Computed values

HSE06 ΔSCF on r²SCAN geometries run on amorphous InGaZnO4 generated with a cooling rate of 270 K/ps, Ga atom (neighbours O at 1.81, 1.87 and 1.92 Å; H at 1.62 Å; nearest metal Zn at 2.68 Å; 1.62 Å from the defect) at an O vacancy holding one H (charge -1; as H on metal; the missing O was bonded to 1 In, 1 Ga and 2 Zn; nearest metals Zn at 1.7 Å, Zn at 1.8 Å, Ga at 1.8 Å, In at 2.6 Å and Zn at 3.3 Å) (remark: not checked against measurements; a learned potential made the glass; it may ionize in a larger cell; metals trap two of the electrons, and in HSE06 such forms are almost never as stable as charge +1; without the cell's charged background, about 0.2 eV higher per unit of positive charge) finished: Ga 2p chemical shift in binding energy, referenced to the average of all Ga sites in the defect-free film = -0.25 eV